Simulation summary

| Formula | Space group | Case | Method | Remark | Result | measured |
|---|---|---|---|---|---|---|
| WAsBr | P-6m2, hexagonal | - | RPBE | - | density of states N(E) averaged over approximately E<sub>F</sub> ± 0.2 eV 0.746 states/eV per atom | - |
| Bi<sub>2</sub>Te<sub>2</sub>Se | - | sheet, biaxial in-plane strain ε = +2% | WC | doubtful | CBM depth below vacuum 5.58 eV | - |
| La₃YMn₄Si₄ | P4mm | - | PBE | - | magnetic moment 0.64 Bohr magnetons per atom | - |
| Ge<sub>3</sub>Sn | P3m1, trigonal | - | PET-OMAD-S (machine-learned potential) | - | V/N 25.7 Å³/atom | - |
| ZnWO<sub>3</sub> | R-3c, rhombohedral | - | PBE | - | formation energy from the elements -1.49 eV per atom | - |
| Al<sub>2</sub>Cu | P4/mmm, tetragonal | - | MACE-MPA-0 (machine-learned potential) | - | formation energy from the elements -0.02 eV per atom | Al2Cu (I4/mcm): formation enthalpy -9.75 kcal/mol (298 K) |
| CsGaS<sub>2</sub>-mC16 | - | - | PBE | - | distance from gallium to the closest atom in its first coordination shell 2.325 Å; maximum first-shell bond length around gallium 2.326 Å | - |
| ZrPtSi | P4<sub>2</sub>22, tetragonal | uniaxial strain ε = +1% along [100] | PBE | - | density of states N(E) averaged over approximately E<sub>F</sub> ± 0.4 eV 0.662 states/eV per atom | - |